At the DD-r2SCAN level, the N interstitial in GaAs (gallium arsenide) (net magnetization 1 μB (q = 0), 0 μB (q = -1)) shows a (1−/0) level relative to the valence band maximum of 0.94 eV and a (1−/0) level's depth below the conduction band minimum of 0.41 eV.
At the PBEsol level, antipolar orthorhombic (Pbca) Hf0.5Zr0.5O2 with Sc on 3.12% of the cation sites and P on 3.12% of the cation sites (stress-free, one quasi-random Hf15Zr15ScPO64 cell) (remark: not checked against measurements) shows a smallest pseudocubic lattice constant of 5.004 Å, a b<sub>pc</sub> (a<sub>pc</sub> ≤ b<sub>pc</sub> ≤ c<sub>pc</sub>) of 5.073 Å and a length of the longest pseudocubic cell edge of 5.243 Å.
According to DLPNO-CCSD(T)/CBS//B3LYP-D4 plus ωB97M-V/SMD solvation, the aqueous cleavage of the Si-O bond of Si(OH)2F-OH by HF2⁻ with NH4⁺ (3 additional explicit water molecules, 1 M preassociated etchant, associative pathway) (remark: this method missed its lab check) has a free energy of the pre-reaction complex with respect to the isolated reactants at 25 °C of 6.0 kJ mol⁻¹, a G<sub>rel</sub> of the Si–F bond-forming, H-transfer transition state TS1 (25 °C, zero at separated reactants) of 34.8 kJ mol⁻¹, a relative free energy ΔG of the adduct IM1 at 25 °C (separated reactants taken as zero) of 9.1 kJ mol⁻¹, a G(INT2, adduct) − G(separated reactants) at 25 °C of 22.1 kJ mol⁻¹, a ΔG(TS3, Si–O cleavage) vs. separated reactants at 25 °C of 28.6 kJ mol⁻¹ and a product-complex free energy at 25 °C, referenced to the free reactants of -18.1 kJ mol⁻¹.
At the r2SCAN+rVV10 on rev-vdW-DF2 geometries level, an ordered monolayer of the alkyne C6H10 (R-C≡CH → RCC* + ½ H2, R = butyl) on pristine (111) facet of Au (remark: not checked against measurements; without the herringbone reconstruction; a small difference, which magnifies errors) shows a grafting energy per additional molecule between grafting densities of 3.92 and 4.58 nm⁻² (negative = favourable) of 0.2 eV and a grafting energy per additional molecule between grafting densities of 4.58 and 5.49 nm⁻² (negative = favourable) of 0.2 eV.
At the PBEsol + Landauer transport level, Co at the Σ5 (001) twist grain boundary in fcc Ir (substituting for Ir, 2.71 solute atoms per nm²) (remark: the same calculation in r2SCAN missed its lab check on pure metals' clean boundaries; the functionals differ widely on the added resistance; what a magnetic solute adds depends strongly on the functional; the functionals differ on the solute's moment; may not be converged) shows a spin-up specific resistance of 1.37 fΩ m² and a spin-resolved specific resistance (spin down) of 1.23 fΩ m².
According to HISS, a twofold-coordinated N with a dangling bond (bonded to two Si) near Si<sub>3</sub>N<sub>4</sub>/Al<sub>0.25</sub>Ga<sub>0.75</sub>N interfaces on polar Al<sub>0.25</sub>Ga<sub>0.75</sub>N faces (interface 2, Al<sub>0.25</sub>Ga<sub>0.75</sub>N (000-1) (N face)/amorphous Si<sub>3</sub>N<sub>4</sub>, d = 1.8 Å into the Si<sub>3</sub>N<sub>4</sub>) (remark: one site in one model; the same calculation in HSE06 missed its lab check) has an E<sub>t</sub> − E<sub>v</sub> (0/-1), Al<sub>0.25</sub>Ga<sub>0.75</sub>N of 2.09 eV.
According to a mean-field microkinetic model on rev-vdW-DF2 (worse than guessing on published processes), thermal ALD of Mo on Mo(111) using MoOCl<sub>4</sub> and H<sub>2</sub> (doses: 10 Pa for 2 s then 100 Pa for 10 s, with 5 s purges) (remark: this model missed its lab check; a real surface may go on oxidising; no growth of Mo; that may be false, as this functional puts deposition too far uphill) has a net Mo growth per cycle at 100 °C of 0.0076 atoms/nm².
At the r2SCAN level, the Cl interstitial in RuO<sub>2</sub> (ruthenium oxide) (P4<sub>2</sub>/mnm, no. 136) (energetically most favorable site, Cl dislodges O and takes its place, 3 Ru and 8 O around Cl, host O moved off regular sites) (remark: run without spin, though r2SCAN would give the crystal moments; rough, from a coarse k-mesh) shows a trace of the relaxation volume tensor of 16.8 Å³.
At the r2SCAN+rVV10 level, the band of the twist of CH2 bonded to two C (mixed with the wag of CH2 bonded to two C; C-C stretch of CH2 bonded to two C; the higher in wavenumber of 2 such; 2 modes per cell) at the reacting site after the step Ru(chd)(CO)3 → Ru(chd)(CO)2* + CO (chd = 1,3-cyclohexadiene) on hydroxyl-terminated α-Al<sub>2</sub>O<sub>3</sub>(0001) (15.3 μ-OH/nm²) (lateral cell size 1.4 nm²) (remark: such values missed their lab check in r2SCAN+rVV10; the product may have lower forms) shows a lowest harmonic normal-mode frequency within the band of 1260 cm⁻¹ and a harmonic wave number of the uppermost mode in the band of 1272 cm⁻¹.
According to HSE06//r2SCAN+rVV10, rearranged hydroxylated h-La<sub>2</sub>O<sub>3</sub>(0001) (OH-terminated) + 5.0 adsorbed HF/nm² (lateral cell area of 1.20 nm²) (remark: a rebuilt layer, which a real surface needn't reach) has a conduction band minimum of the slab's upper half relative to vacuum of -1.18 eV.
At the r2SCAN level, the substitutional-interstitial W-O pair (W on the Al site) in CuAl<sub>2</sub> intermetallic (I4/mcm, no. 140) (θ phase, supercell of 96 sites, pair separation 2.22 Å, no common host neighbour, O coordinated by 3 Al) shows a relaxation volume difference ΔΩ<sub>rel</sub> (pair minus sum of isolated defects) of 2.8 Å³, a largest displacement among the host lattice atoms of 0.22 Å, a shortest tungsten-copper distance of 2.59 Å, a displacement of W from the ideal lattice site of 0.32 Å and a shortest oxygen-aluminum distance of 1.86 Å.
At the LAK on r2SCAN geometries level, an In atom (bonded to 5 O; 2.70 Å from the defect) at an O vacancy holding two H (charge +2; as one H on metal and a hydroxyl; the missing O was bonded to 2 In and 2 Zn; nearest metals In at 1.9 Å, Zn at 2.1 Å, Zn at 2.2 Å, In at 2.6 Å and Zn at 3.7 Å) in amorphous multicomponent oxide with In, Ga and Zn cations in a mole ratio of 5:1:3 (remark: such values missed their lab check, which had only other elements; a learned potential made the glass) shows a C_Q(¹¹⁵In) of 250 MHz.
According to r2SCAN on HSE06 geometries, W on In's site next to interstitial F in InGaZnO4 (P2/m) (Ga and Zn ordered in rows, charge +1, spin 1/2, on the In site with 6 O at a mean 2.19 Å, about Cs symmetry, nucleus: Zn with 4 O at 1.96 to 2.05 Å, 3.52 Å from the atom with the most spin, mean of 2 alike) (remark: sensitive to the k-mesh) has an eQV_zz/h (⁶⁷Zn) of 10.7 MHz and a Voronoi spin population of the atom of 0.001 electrons.
At the ωB97M-V//r2SCAN+rVV10 level, the reaction Ge-H* + SiH(NMe2)3 → Ge-SiH(NMe2)2* + HNMe2 (ligand exchange on a hydrogen-ended surface) on Ge(100)-2×1 with both atoms of every dimer capped by a single H (1.28 nm² slab cell) (remark: not checked against measurements; includes a rearrangement after desorption) shows a desorption energy of the gas-phase product of -0.09 eV.
According to PBEsol ΔSCF on r2SCAN+rVV10 geometries, an Al atom (in AlClHO; bonded to O and Cl, and to 2 O of the surface) of the adsorbed product of the step O-AlMeCl* + H2O → O-AlCl(OH)* + CH4 (earlier: AlMe2Cl monomer binds at O-H and loses Me as CH4) on hydroxylated monoclinic HfO<sub>2</sub> (-111) facet with 2.3 terminal OH and 2.3 μ-OH groups per nm² (at a coverage of 0.76/nm²) (remark: its lab check passed, but had no case like this; its calibration, in a metal, may not carry over; the product may have lower forms) has an Al 2p3/2 core ionization energy (relative to the vacuum level of the surface with no adsorbate, calibrated using one experimental peak) of 79.37 eV.
At the HSE06+D3(BJ)//r2SCAN+rVV10 level, a single Cl adatom on 1L-WS<sub>2</sub> (remark: not checked against measurements) shows an atomic adsorption energy with respect to the isolated atom (negative means binding) of -0.777 eV.
At the r2SCAN level, a Ga atom (neighbours O at 1.81, 1.83, 1.86 and 1.88 Å; nearest metal Ga at 2.82 Å) in In-Ga-O in the amorphous phase (In:Ga at. ratio 1:5) (quenched sample no. 7, free of defects) (remark: not checked against measurements; a learned potential made the glass) shows an initial-state Ga 1s binding energy relative to the average for gallium in the defect-free film of 0.09 eV.
According to r2SCAN, Ti migration by the interstitial mechanism in Ni3Si (Pm-3m) has a Q<sub>Bader</sub>(Ti), lowest-energy state of 1.47 e, a Ti magnetic moment in the lowest-energy configuration of 0.02 μ_B, a ground-state relaxation volume of 24.7 Å³, a shortest Ti-Ni distance in the lowest-energy state of 2.48 Å and a shortest Ti-Si distance in the lowest-energy state of 2.64 Å.
At the r2SCAN on r2SCAN+rVV10 geometries level, a surface Si atom (bonded to 3 C, and to O of the adsorbate; 0.1 Å below the adsorbate-free surface's top heavy atom) beside intact adsorbed MeOH on adsorbate-free 4H-SiC(11-20) surface (at a coverage of 0.93/nm²) (remark: at best metastable, as a reacted form is lower) shows a ground-state Bader charge of Si of 2.84 e and a Bader charge on Si in the core-hole state, including the charge of the hole of 2.11 e.
At the HSE06 ΔSCF on r2SCAN+rVV10 geometries level, a C atom (in C2H6Ga; bonded to 3 H and Ga; one of 2 alike) of the adsorbed product of the step O-H* + GaMe3 → O-GaMe2* + CH4 on hydroxylated (001) face of anatase-phase TiO<sub>2</sub> bearing 4.7 terminal OH groups per square nanometer (at a coverage of 0.78/nm²) (remark: not checked against measurements; the real surface's full reconstruction is left out; the product may have lower forms) shows a C 1s core-level shift (CLS) referenced to C with 3 H and one Ga as bonded neighbors in the free TMGa molecule of -0.93 eV.
At the rev-vdW-DF2 level, the reaction CH3OH* → CH3* + OH* on Ru(0001) precovered with 5.9 CH3 per nm² (simulation cell of 1.02 nm² in the surface plane) shows a breaking C-O bond distance at the TS of 2.20 Å, an imaginary frequency of the transition state (magnitude, rigid slab) of 350 cm⁻¹, a net Bader charge of the adsorbate at the transition state of -0.34 e and a ZPE difference between transition state and initial state of -0.17 eV.
At the HSE06 level, diffusion of interstitial Ge in Cu<sub>2</sub>O (copper oxide) (Pn-3m, no. 224) (path: the lowest for long-range travel, charge +2) (remark: a rival form or path lies close; not checked against measurements) shows a lowest principal component of the activation elastic dipole tensor, transition state minus the orientation average of the ground state (positive if the crystal expands) of -5.4 eV, an intermediate principal value of the saddle-point elastic dipole tensor relative to the orientation-averaged ground state (positive = expansive) of -5.4 eV and a max. principal value of the migration dipole tensor, transition state minus orientational average of the ground state (> 0 for expansion) of -1.9 eV.
At the transition-state theory on ωB97M-V//r2SCAN+rVV10 level, the reaction O-H* + Si2Cl6 → O-Si(SiCl3)Cl2* + HCl (first ligand exchange; SiCl3 = trichlorosilyl) on Si0.5Ge0.5(100), with OH on each dimer's Si and H on its Ge, on alternate sides of the row (1.22 nm² cell) (remark: r2SCAN+rVV10 missed its lab check on barriers; one random arrangement of the alloy) shows a log₁₀ of the rate of crossing the barrier from the gas, per free site, in s⁻¹, at p = 1 Torr and T = 100 °C of -0.5, a log₁₀ of the rate of crossing the barrier from the gas, per free site, in s⁻¹, at p = 1 Torr and T = 200 °C of -0.6, a log₁₀ of the rate of crossing the barrier from the gas, per free site, in s⁻¹, at p = 1 Torr and T = 300 °C of -0.7, a log₁₀ of the rate of crossing the barrier from the gas, per free site, in s⁻¹, at p = 1 Torr and T = 400 °C of -0.7, a log10 of the surface reaction rate constant in s⁻¹, starting from the adsorbed state, at 100 °C of 3.8 and a log10 of the surface reaction rate constant in s⁻¹, starting from the adsorbed state, at 200 °C of 5.5.
According to ωB97X-D3(BJ), the gas-phase ligand exchange HfH(CH3O)3 + AlH3 → HfH2(CH3O)2 + AlH2(CH3O) has an entropy of activation at 298 K and 1 bar (singlet pathway, from separated reactants) of -160.8 J/(mol K) and a ZPE contribution to ΔH‡ relative to the separated reactants on the singlet surface of 13.8 kJ mol⁻¹.